Q: What does r²SCAN give for La3Ir2Cu4 intermetallic [C2/m]?
A: The density of states at the Fermi energy is 0.47 per eV per atom.